Formula & Case & Method & Result \\
\hline
second transition state (TS2) on the pathway in which HF$_{2}$⁻ attacks ScF$_{2}$(H$_{2}$O)-NHSc(OH)$_{2}$(H$_{2}$O) (a cluster representing ScN) in water and breaks its Sc–N bond & 3 further explicit waters, etchant at 1 mol/L, a path on which the metal first binds the new group; at this point: Sc-F forms & ωB97M-V/SMD//B3LYP-D4 & bond order (Wiberg) of the Sc–N linkage to the departing fragment 0.49; partial charge on the central Sc from IAO population analysis 1.45 e; IAO atomic charge on the departing N atom -1.00 e; Wiberg bond index of the forming Sc–F bond 0.09 \\
aqueous Sc(OH)F(H2O)-NHSc(OH)2(H2O) & before any attack on the bond shown by the dash & ωB97M-V/SMD//B3LYP-D4 & bond order (Wiberg) of the Sc–N linkage to the departing fragment 0.47; partial charge on the central Sc from IAO population analysis 1.50 e; IAO atomic charge on the departing N atom -1.04 e; HOMO energy -10.675 eV; LUMO energy (may be a diffuse state) 0.479 eV \\